formula; functional; remark; product ρλ of resistivity and mean free path (constant mean free path, along a) [×10⁻¹⁶ Ω m²]; product ρλ of resistivity and mean free path (constant mean free path, along c) [×10⁻¹⁶ Ω m²]; product ρλ of resistivity and mean free path (constant mean free path, averaged over directions) [×10⁻¹⁶ Ω m²]
anti-NiAs-type rhodium monoboride; PBEsol; not checked against measurements; 22.2; 12.6; 17.7